Computed values

crystal  system  theory  atomic charge of Zn from Bader analysis [e]  total ligand charge from Bader analysis [e]  Δz of the Zn atom (positive outward) [Å]  minimum Zn-surface bond length [Å]  residual coordination number of the Zn atom to the surface
δ-phase ZnCl2(100)  top Zn atom (originally bonded to 4 Cl) carrying 1 SMe2, 1.82 nm² cell  r2SCAN+rVV10  1.18  0.17  0.57  2.34  4